Formula	Space group	System	Theory	Remark	Result
bismuth-I	-	(0001) slab, 11.6-Å-thick slab	WC	doubtful	density of states N(E) averaged over approximately E_F ± 0.2 eV 0.100 states/eV per atom
MoB4 (molybdenum tetraboride)	Immm, orthorhombic	(1 1 0) slab, 7.6-Å-thick slab	LDA	-	density of states N(E) averaged over approximately E_F ± 0.2 eV 0.265 states/eV per atom
WMo2	Fmmm, orthorhombic	(0 0 1) slab, 20.0-Å-thick slab	LDA (VWN)	-	density of states N(E) averaged over approximately E_F ± 0.2 eV 0.730 states/eV per atom
2H-NbS2	P63/mmc	sheet, 4 layers	LDA	-	density of states N(E) averaged over approximately E_F ± 0.2 eV 0.858 states/eV per atom
BaGa4Sn	P3m1	-	LDA	-	density of states N(E) averaged over approximately E_F ± 0.2 eV 0.405 states/eV per atom
Ge3C	P-6m2, hexagonal	(11-20) slab, 9.1-Å-thick slab	PBE	doubtful	density of states N(E) averaged over approximately E_F ± 0.2 eV 0.117 states/eV per atom
RhGe	Pnma	(100) surface, 8.5 Å film	PBEsol	-	density of states N(E) averaged over approximately E_F ± 0.2 eV 0.665 states/eV per atom
Zr2Zn	I4/mmm, tetragonal	(1 0 0) slab, 4.9-Å-thick slab	PBE	-	density of states N(E) averaged over approximately E_F ± 0.2 eV 1.246 states/eV per atom
RuO2	P42/mnm	-	PBEsol	-	density of states N(E) averaged over approximately E_F ± 0.2 eV 0.563 states/eV per atom
ThCu2	-	thin film exposing the (10-11) face, ~10 Å thick	PBEsol	-	density of states N(E) averaged over approximately E_F ± 0.2 eV 0.831 states/eV per atom
Ni2B (dinickel boride)	I4/mcm, tetragonal	-	LDA	-	density of states N(E) averaged over approximately E_F ± 0.2 eV 0.589 states/eV per atom
GaAl	Aem2	(100) surface, 13.7 Å film	PBEsol	doubtful	density of states N(E) averaged over approximately E_F ± 0.2 eV 0.244 states/eV per atom
NiZnSn8	C222	(100) surface, 12.9 Å film	r2SCAN+rVV10	-	density of states N(E) averaged over approximately E_F ± 0.2 eV 0.462 states/eV per atom
MoWSi4	Cmmm	(010) surface, 11.7 Å film	PBEsol	-	density of states N(E) averaged over approximately E_F ± 0.2 eV 0.404 states/eV per atom
PtNiSi2	P4mm, tetragonal	-	PBE	-	density of states N(E) averaged over approximately E_F ± 0.2 eV 0.241 states/eV per atom; average band velocity magnitude at E_F 5.812 10⁵ m/s
ScSe	-	(001) film, about 8 Å thick, with In for the outermost Sc	PBE	-	density of states N(E) averaged over approximately E_F ± 0.2 eV 0.812 states/eV per atom
ZrSeTe	P3m1, trigonal	-	LDA	-	density of states N(E) averaged over approximately E_F ± 0.2 eV 0.277 states/eV per atom; average band velocity magnitude at E_F 4.474 10⁵ m/s
PdAu	R-3m, rhombohedral	-	PBE	doubtful	density of states N(E) averaged over approximately E_F ± 0.2 eV 0.630 states/eV per atom
face-centered cubic ruthenium metal	-	-	RPBE	-	density of states N(E) averaged over approximately E_F ± 0.2 eV 1.060 states/eV per atom; average band velocity magnitude at E_F 6.943 10⁵ m/s
bcc Fe	Im-3m	(111) surface, 6.4 Å film	PBEsol	-	density of states N(E) averaged over approximately E_F ± 0.2 eV 1.199 states/eV per atom; spin polarisation near the Fermi level 13.91 %; maximum site-projected spin moment 2.793 μ_B
Ni2GeSi	Pmc21, orthorhombic	(0 1 0) slab, 5.7-Å-thick slab	revPBE	-	density of states N(E) averaged over approximately E_F ± 0.2 eV 0.668 states/eV per atom
VN (vanadium mononitride)	P63/mmc, hexagonal	(10-10) slab, 7.1-Å-thick slab	r2SCAN	-	density of states N(E) averaged over approximately E_F ± 0.2 eV 0.651 states/eV per atom
CSi3	P3m1	(11-20) surface, 5.0 Å film	PBE	-	density of states N(E) averaged over approximately E_F ± 0.2 eV 0.461 states/eV per atom
ZrGe	-	(10-10) film, about 10 Å thick, with Si for the outermost Ge	PW91	doubtful	density of states N(E) averaged over approximately E_F ± 0.2 eV 0.304 states/eV per atom